| compound | symmetry | case | method | remark | M$_{tot}$ per cell [Bohr magnetons] | maximum site-projected spin moment [Bohr magnetons] |
|---|---|---|---|---|---|---|
| orthorhombic ZnMg$_5$O$_6$ | Pmmm | N incorporated on the O sublattice ($\mathrm{N_{O}}$) (site 3 of 4), 1 out of 24 | AK13 | - | 0.996 | 0.395 |
| wurtzite-stannite CdCu$_2$SiS$_4$ | - | Ga incorporated on the Cd sublattice ($\mathrm{Ga_{Cd}}$), 1 out of 4 | PBEsol+D3(BJ) | doubtful: the moment doesn't fit the electron count, so bands are partly filled on this k-mesh | 0.809 | 0.166 |
| Mg2Ni3O8 | C2/m | Cl substituting for O (next to 1 Mg and 2 Ni), 1 in 16 | DFT-PBEsol | doubtful | 0.360 | 0.129 |
| rhombohedral CaLiCl$_3$ | R3c | neutral Li on the Ca site ($\mathrm{Li_{Ca}}$), calculated in a cell of 40 atoms | DFT (LDA) | doubtful: the moment doesn't fit the electron count, so bands are partly filled on this k-mesh | 0.684 | 0.079 |
| monoclinic In$_2$Sc$_3$YN$_6$ | C2 | neutral Sc vacancy defect ($\mathrm{Vac_{Sc}}$) (site 3 of 3), calculated in a cell of 36 atoms | BLYP | doubtful: the moment doesn't fit the electron count, so bands are partly filled on this k-mesh | 1.185 | 0.164 |
| triclinic InPS$_2$Se$_2$ | P1 | Bi incorporated on the S sublattice ($\mathrm{Bi_{S}}$) (site 1 of 2), 1 out of 12 | MS-B86bl | - | 1 | 0.372 |
| orthorhombic barium silicide | - | Cl incorporated on the Si sublattice ($\mathrm{Cl_{Si}}$) (site 1 of 3), doped with 3.12% chlorine | r2SCAN+D4 | - | 1 | 0.123 |
| orthorhombic PtCs$_2$P$_2$ | Cmcm | neutral Cs vacancy defect ($\mathrm{Vac_{Cs}}$) (14-fold site), calculated in a cell of 30 atoms | r2SCAN+D3(BJ) | doubtful: the moment doesn't fit the electron count, so bands are partly filled on this k-mesh | 0.500 | 0.082 |